Simulation summary

[HSE06] Sc2C (P-3m1), -0.5% biaxial strain in the (0001) plane: atomic volume = 17.8 Å3/atom
[r2SCAN] Ti8Pb3Ge (Imm2): atomic volume = 18.2 Å3/atom